MS2 run on GaSb finished: volume = 28 Å³ per atom
WC run on rhombohedral TiBaO3, +1.6% (10-10) biaxial strain, out-of-plane dimension fixed finished: energy relative to the unstrained cell = 6.180 meV/atom, mean in-plane stress, positive in tension = 4.488 GPa
PET-MAD-S 1.6 (machine-learned potential) run on Al4GaYN6 (space group Cm) (remark: without LO-TO splitting) finished: top optical phonon = 842 cm⁻¹
DFT-r2SCAN run on HfZrP2Cl2, free-standing 2D crystal finished: mean in-plane Young's modulus of the sheet = 59.50 N/m
DFT-PBE run on wurtzite AlAs, +1% isotropic strain within the (0001) plane finished: lattice constant a = 4.084 Å, lattice constant c = 6.618 Å, density = 3.540 g/cm³, mean distance to the nearest neighbour = 2.492 Å, shortest distance from As to its first shell of neighbours = 2.492 Å, longest distance from As to its first shell of neighbours = 2.496 Å [expt.: unstrained AlAs (zincblende, F-43m): density = 3.76 g/cm³ (calculated from lattice parameter)]
HSE06@PBE run on ilmenite-type SnMgO3 (space group R-3), 3 GPa finished: computed smallest direct gap = 4.696 eV
HSEsol run on ScGdO3 (space group P3m1) finished: computed band gap = 5.5 eV
MEAM (force field) run on CsCl-type FeCo finished: energy relative to the P21/m structure = 5.47 meV/atom